Crystal; Symmetry; Functional; E(S_1) − E(T_1) [meV]; E_b^BSE (lowest singlet exciton) [eV]; Energy separation from S_1 to the first bright excitonic state [meV]
Hg2SbF7; #63; the Bethe-Salpeter equation (on r2SCAN's bands); 705.0; 0.878; 280